Simulation summary

When Y3Mg2N4Cl [P-3m1, no. 164] is calculated with HSE06, the theoretical energy gap is 0.08 eV.

When TaMoBe4 [F-43m] is calculated with r2SCAN, the E_f is -0.30 eV/atom.

When K2VBr2F4 [I4/mmm] is calculated with r2SCAN, the largest site-resolved magnetic moment is 0.77 Bohr magnetons, the volume magnetization μ_0M is 0.06 T and the lowest energy among non-FM spin configurations, referenced to FM is 0.0 meV per magnetic atom.

We ran PBEsol, Reuss's bound at 300 K on SrCd2Si2 [I4/mmm, no. 139] and found that its Reuss lower bound on the bulk modulus at T = 300 K from GGA-PBEsol is 57 GPa.

When RbCrF3 [C2/c, no. 15] is calculated with r²SCAN+U, the largest site-resolved magnetic moment is 3.11 Bohr magnetons and the volume magnetization μ_0M is 0.61 T.

We ran r²SCAN with spin-orbit coupling on TlHgF3 [R3c, no. 161] and found that its ΔE_valley (VBM, r2SCAN) is 0.000 meV.

We ran r2SCAN on Sr5Fe6O18 [R3m, no. 160] and found that its theoretical smallest direct band-gap energy E_g,dir is 0.48 eV.

We ran PBE on Ba2LuUO6 [Fm-3m, no. 225] and found that its largest site-resolved magnetic moment is 0.84 Bohr magnetons, its volume magnetization μ_0M is 0.07 T and its lowest energy among non-FM spin configurations, referenced to FM is 0.0 meV per magnetic atom.

When CoFeReO6 [P4_2nm, no. 102] is calculated with a test of r²SCAN+U's magnetic order (no splitting calculated), the HSE06 mean altermagnetic band splitting is 0.000 eV.

When Rb2AgCoCl6 [C2/m, no. 12] is calculated with r²SCAN+U+rVV10, the mass density is 3.52 g/cm3 and the E_hull (compound itself excluded from the hull) is 42 meV atom⁻¹.

When TiSi5O12 [I222, no. 23] is calculated with r2SCAN, the total magnetic moment per atom is 0.00 μ_B/atom.

We ran r2SCAN on LiMnN [P4_2/mmc, no. 131] and found that its theoretical smallest direct band-gap energy E_g,dir is 1.00 eV.

We ran PBE on Mg2Ti3Ta2O13 [Pm] (no spin) and found that its mass density is 5.14 g/cm3 and its energy of cohesion is 6.67 eV/atom.

We ran r2SCAN on LaNiIr4 [P-6m2, no. 187] and found that its mean atomic volume is 17.1 Å^3/atom.

We ran r²SCAN+rVV10 on Li2CrTi2OF14 [I41/a] and found that its total magnetic moment per atom is 0.00 μ_B/atom.

We ran PBE0 on TiVF6 [Fm-3m, no. 225] and found that its theoretical smallest direct band-gap energy E_g,dir is 2.57 eV and its mass density is 2.93 g/cm3.